Computed values

When initially clean Ge(100)-p(2×2) with buckled dimers after adsorption of 4.7 I atoms per nm² (1.28 nm² surface cell) is calculated with r²SCAN+rVV10, the mean Bader charge before the modification (surface Ge bonded to 1 I of the added atoms) is 0.07 e, the mean Bader charge after the modification (surface Ge bonded to 1 I of the added atoms) is 0.27 e, the mean length of the intact back bonds to Ge before the modification (surface Ge bonded to 1 I of the added atoms) is 2.500 Å and the mean length of the intact back bonds to Ge after the modification (surface Ge bonded to 1 I of the added atoms) is 2.480 Å.